DFT results

We ran r2SCAN+rVV10//rev-vdW-DF2 on the reaction Ru(hfac)2(CO)2* → Ru(hfac)2(CO)* + CO* on Ru(0001) precovered with 12.6 Si per nm² (1.59 nm² cell, hfac: hexafluoroacetylacetonate) (remark: the same calculation in rev-vdW-DF2 missed its lab check on clean surfaces' barriers; an adsorbed state may be short-lived; the layer has a lower arrangement that the search missed; the surface itself rearranges; the search may have missed a lower arrangement of the layer) and found that its E_TS − E_IS, with the adsorbed reactant as initial state is 1.05 eV. We ran rev-vdW-DF2 on Ir(CH2CHCH2)3 on O/Ir(211) at an O precoverage of 7.7 atoms/nm² (1.82 nm² cell) (remark: this method missed its lab check on clean surfaces; it binds differently on the clean surface) and found that its shift in adsorption energy vs. the clean surface (positive if weaker) is 3.37 eV. We ran r2SCAN+rVV10 on a ferroelectric o-phase (Pca21) Hf0.5Zr0.5O2 (001) layer between two grounded Mo (110) contacts (8 cation planes thick, ordered alloy, bcc Mo strained to fit the film, single domain, polarization counted from cubic fluorite, with In in place of all the outermost cations and 1/2 O removed for each outermost cation at its top interface, polarized away from the top interface, planes counted from the interface that the polarization points away from) (remark: not checked against measurements; an interface reacted) and found that its average cation Bader charge in cation layer 1 is 1.37 e, its average cation Bader charge in cation layer 2 is 2.66 e, its average cation Bader charge in cation layer 3 is 2.67 e, its average cation Bader charge in cation layer 4 is 2.67 e, its average cation Bader charge in cation layer 5 is 2.67 e and its average cation Bader charge in cation layer 6 is 2.67 e. We ran PBEsol on HSE06 geometries on the Cl-P pair (Cl_C–P_Si) in 4H-silicon carbide (4H polytype, charge +1, spin 1/2, on the hexagonal site of C and the hexagonal site of Si, about Cs symmetry, nucleus: Si with 4 C at 1.88 to 1.90 Å, 2.65 Å from the atom with the most spin, mean of 2 alike) and found that its site spin magnetisation (Voronoi-cell integration) is 0.045 electrons. When the Mg-H pair (Mg_Al–H_i) in theta-alumina (C2/m, monoclinic) (charge 0, C1 symmetry, local vibrational mode: the highest of 2, mainly a stretch of O-H) is calculated with PBEsol at r2SCAN's lattice (remark: rough, as the stretch pulls hard on its neighbours), the harmonic vibrational wavenumber is 2872 cm-1. When CO on the GaAs(100) 2×2 reconstruction, As-dimer terminated, one H per dimer (coverage 0.78 per nm², intact) is calculated with r2SCAN+rVV10, the net Bader charge of the adsorbate is -0.03 e and the ΔE_vac on adsorption is 0.00 eV. We ran transition-state theory with Eckart tunneling on ωB97M-V//ωB97X-D3(BJ) on the gas-phase abstraction Cu(P(CH3)3)(acac) + NH2 → Cu(CH3C(O)CHC(CH2)O)(P(CH3)3) + NH3 (acac: acetylacetonate) (remark: not checked against measurements) and found that its log10 per-collision reaction probability (HPL, 100 °C) is -7.4, its log10 per-collision reaction probability (HPL, 200 °C) is -6.8, its log10 per-collision reaction probability (HPL, 300 °C) is -6.4 and its log10 per-collision reaction probability (HPL, 400 °C) is -6.1. We ran LAK on r2SCAN geometries on an O atom (bonded to 4 Zn; 3.48 Å from the defect) at interstitial H (charge -1; as a hydroxyl; nearest metals Zn at 2.5 Å, Zn at 2.5 Å, Zn at 2.6 Å, Zn at 2.6 Å and Zn at 2.9 Å) in amorphous Ga-Zn oxide (Ga:Zn = 1:5) (remark: such values missed their lab check; a learned potential made the glass; it may ionize in a larger cell; metals trap two of the electrons, and in HSE06 such forms are almost never as stable as charge +1; includes a lasting rearrangement of the glass) and found that its ¹⁷O QCC (C_Q) is -3.09 MHz. When an O atom (in C2H3O2; bonded to C, and to Sn of the surface; one of 2 alike) of reacted acetic acid (split into C2H3O2 (on Sn) and H (on O)) on bare rutile SnO2(110) (coverage 0.78 per nm²) is calculated with HSE06 ΔSCF on r2SCAN+rVV10 geometries (remark: not checked against measurements; other products may be lower), the O 1s core-level shift (CLS) from the line of O bound to C in gas-phase AcOH is 0.44 eV. We ran optB88-vdW on rev-vdW-DF2 geometries on an ordered monolayer of the carboxylic acid C9H18O2 (R-COOH → RCOO* + ½ H2, R = octyl) on bare (110)-oriented NiAl surface (remark: this kind of calculation missed its lab check) and found that its packing density with the lower energy per molecule (3.46 vs. 4.33) is 4.33 molecules/nm². When an O atom (bonded to 1 In and 2 Ga; 2.88 Å from the defect) at an O vacancy holding one H (charge +1; as H on metal; the missing O was bonded to 2 In and 2 Ga; nearest metals Ga at 1.8 Å, In at 2.2 Å, Ga at 2.3 Å, In at 2.4 Å and Ga at 3.4 Å) in amorphous indium-gallium oxide (2:1 In:Ga) is calculated with r²SCAN (remark: not checked against measurements; a learned potential made the glass; the structure isn't a minimum in HSE06; without the cell's charged background, about 0.2 eV higher per unit of positive charge; with the core hole its sign may differ), the ΔE_B(O 1s, initial state) with respect to the pristine-film O average is -0.24 eV and the defect-induced initial-state shift in the O 1s binding energy of the same atom is 0.12 eV. We ran r2SCAN molecular dynamics on the recoil ejection of HfBr3 from the surface of amorphous HfO2 with 6.7 OH per 100 Å², then with 6.7 OH per 100 Å² replaced by Br (kick along the outward normal to the group HfBr3 as a whole with ligands that it shared with its neighbours, which has 2 Hf-O and 1 Br-Hf bonds to the surface and whose Hf lies 2.07 Å below the highest atom, 1.19 nm² cell at 0 K, one trajectory after a recoil of 10.58 eV, the departing fragment being the kicked atoms with any ligands that hung on them, less any that have broken away) (remark: a learned potential made the glass) and found that its departing fragment's kinetic energy normal to the surface at 236.04 fs is 2.50 eV and its departing fragment's kinetic energy normal to the surface at 281.03 fs is 2.23 eV. We ran rev-vdW-DF2 on the reaction Mo(CH2CHCH2)Cp(CO)2* + H* → MoCp(CO)2* + CH3CHCH2* on Mo(321) precovered with 10.8 H per nm² (1.67 nm² cell) (remark: this method missed its lab check on clean surfaces' barriers; the clean surface's value is doubtful; the barrier may be too low, as DFT didn't follow the whole path; the clean surface was searched harder than the layer; the clean surface's cell may differ in width; it binds differently on the clean surface) and found that its ΔE_a,app (covered − clean), with gas-phase reference states is 2.51 eV. We ran HSE on interstitial O near the SiO2/Si(001) interface (0.1 Å into the amorphous SiO2 from interface 1, bonded to 2 Si at charge 0, Fermi level at the VBM of Si, against O2 molecules) (remark: one site in one model; not checked against measurements) and found that its defect formation energy E_f for q = 0 is -4.28 eV. We ran rev-vdW-DF2 on the surface reaction SiH3Cl(ad) → SiH3(ad) + Cl(ad) on the Si termination of C54-TiSi2(111) in the presence of 5.9 preadsorbed I atoms per nm² (1.36 nm² cell) (remark: not checked against measurements; the surface itself rearranges; the layer has a lower arrangement that the search missed) and found that its ΔE_r (each adsorbed species calculated separately) is -0.36 eV. We ran rev-vdW-DF2//r2SCAN+rVV10 on the etch step (*Ge)SiF3 + F(g) → *Ge• + SiF4(g) (F• breaking the last Si-Ge back bond, from the Si side) on Ge(111) with a full layer of H, one on each top Ge atom (1.25 nm² cell) (remark: r2SCAN+rVV10 missed its lab check on barriers; its electronic state is in doubt; no saddle was found; semilocal DFT tends to lower or remove radicals' barriers) and found that its overall activation energy with desorption included, taken as the largest climb from any state to a later one is 0.15 eV. We ran r2SCAN ΔSCF on r2SCAN+rVV10 geometries on an N atom (in C3H10NOSn; bonded to 2 C and Sn, and to Zn of the surface) of the adsorbed product of the step O-SnMe(NMe2)2* + H2O → O-SnMe(NMe2)(OH)* + HNMe2 (earlier: SnMe(NMe2)3 binds at O-H and loses NMe2 as HNMe2) on hydroxylated wurtzite ZnO(0001) (5.6 bridging OH/nm²) (coverage 0.92 per nm²) (remark: not checked against measurements; the slab has an unscreened polarization field; the product may have lower forms) and found that its core-level N 1s binding-energy shift (relative to N bonded to 2 C and Sn in gaseous SnMe(NMe2)3) is -1.46 eV, its initial-state part of the N 1s shift (relative to N bonded to 2 C and Sn in gaseous SnMe(NMe2)3) is -0.24 eV and its final-state (screening) part of the N 1s shift (relative to N bonded to 2 C and Sn in gaseous SnMe(NMe2)3) is -1.22 eV. We ran ωB97M-V//ωB97X-D3(BJ) on the gas-phase conversion of Ta(CH3)Cl2F2 to TaCl2F3 via protonolysis by HF with release of CH4 (remark: this method missed its lab check on activation energies) and found that its ΔH‡ (298 K, singlet path, vs. separated reactants) is 10.7 kJ mol⁻¹. When a Pca2_1 Hf0.5Zr0.5O2 (111) slab in vacuum (6 cation layers) (polar axis c, Hf and Zr in alternate planes, 1×2 cell, with 2 × (OH⁻ added on the positive face and H⁺ added on the negative face), doped with 1 Si for Hf per 91 Å² cell, dopants in the outermost cation layer at the polarization's positive face) is calculated with PBEsol on r2SCAN+rVV10 geometries (remark: not checked against measurements; includes a lasting rearrangement of the host), the E_sol (α-cristobalite in, m-HfO2 out) is 0.554 eV per Si. We ran rev-vdW-DF2 on r2SCAN+rVV10 geometries on the reaction Si-Si + H2 → Si-H + H-Si of one molecule with one Si-Si bond in amorphous Si52N56H16 (a model of Si-rich SiN:H at 13 at.% H concentration) (at one 2.37 Å bond picked as typical, with the attacked Si bonded to 2 N and 2 Si, and the leaving Si to 1 H, 2 N and 1 Si at angles of 100°, 114° and 119° to the bond) (remark: barely checked against measurements; the glass is a bond-switching model; other bonds change too; probably about 0.2 eV too low, to judge by coupled cluster on molecules; the highest of 2 saddles; a higher saddle may lie on the way) and found that its E(TS) − E(free molecule) − E(empty glass) is 2.74 eV and its E_a (from the molecule's lowest state next to the bond) is 2.86 eV. We ran B3LYP-D4/C-PCM on the first intermediate in the aqueous cleavage of the Si-N bond of Si(OSiH3)(NH2)2-NHSiH3 (a cluster model of silicon oxynitride) by H3PO4 with H3O⁺ (3 further explicit waters, etchant at 1 mol/L, its parts already together, associative path; at this point: adduct) and found that its Si–N_LG distance (LG: leaving group) is 1.730 Å. We ran PBE0-D3(BJ)//ωB97X-D3(BJ) on the gas-phase ligand exchange GaH(CH3)2 + AlH3 → GaH2(CH3) + AlH2(CH3) (remark: not checked against measurements) and found that its enthalpy change from reactants to products at 298 K is -12.4 kJ mol⁻¹. We ran GGA-PBEsol on Ba-doped polar orthorhombic Hf0.75Zr0.25O2 (Pca2₁) with Ba on 6.25% of cation sites and charge-compensating vacancies on 3.12% of O sites (stress-free, one quasi-random Hf23Zr7Ba2O62 cell) (remark: not checked against measurements) and found that its mean electronic dielectric constant is 5.16. When Pt at the Al position (Pt_Al) in wurtzite aluminum nitride (P63mc, hexagonal) (charge +1, spin 1, about C3v symmetry, nucleus: N with 3 Al at 1.88 to 1.91 Å and 1 Pt at 2.05 Å, 2.05 Å from the atom with the most spin, mean of 3 alike) is calculated with HSE, the isotropic part of the nitrogen-14 hyperfine tensor is 8.32 MHz, the nitrogen-14 anisotropic hyperfine parameter (A∥ − a)/2 is 4.80 MHz, the ¹⁴N NQCC is 3.18 MHz, the asymmetry parameter η is 0.09, the site spin magnetisation (Voronoi-cell integration) is 0.285 electrons and the integrated s spin density inside the atomic PAW sphere is 0.009 electrons.